At the HSE06, as a correction to r²SCAN+rVV10 level, Ga2Cu2Te3S (1 1 -1) (C2, monoclinic) shows an ionisation energy by HSE06 of 5.32 eV and an electron affinity by HSE06 at the most stable face of 3.84 eV.
According to HSE06, as a correction to r²SCAN+rVV10, alpha-lithium aluminate (10-14) has an ionisation energy by HSE06 of 7.03 eV and an electron affinity by HSE06 at the most stable face of -1.47 eV.
According to HSE06, as a correction to r²SCAN+rVV10, SnLiRbO2 (1 1 -2) (C2/m, monoclinic) (remark: a learned potential puts a cut that couldn't be used 0.09 J/m² lower) has an ionisation energy by HSE06 of 3.33 eV and an electron affinity by HSE06 at the most stable face of 0.94 eV.
At the HSE06, as a correction to r²SCAN+rVV10 level, SnBeCu2Te4 (0 1 0) (Pc, monoclinic) shows an ionisation energy by HSE06 of 5.07 eV and an electron affinity by HSE06 at the most stable face of 4.35 eV.